Computed values

Compound & Symmetry & System & Theory & Remark & EA [eV] & experimental value \\
\hline
Sn$_{3}$SSe$_{5}$ & R3, rhombohedral & ultrathin sheet, thickness 1 layer & DFT-LDA & doubtful & 5.27 & - \\
AlGa$_{2}$P$_{3}$(100) surface & Cmc2$_{1}$, orthorhombic & 11.6 Å thick film & PBE0@PBE & - & 3.25 & - \\
InAl2P3 & P3m1 & (11-20) surface, 6.0 Å film & DFT (PBE) & - & 4.89 & - \\
quartz (SiO$_{2}$) & P3$_{1}$21, trigonal & (0001) surface, 9.1 Å thick film & HSE06@PBE & - & 4.23 & SiO2 (amorphous): electron affinity 0.9 eV (300 K, approximate) \\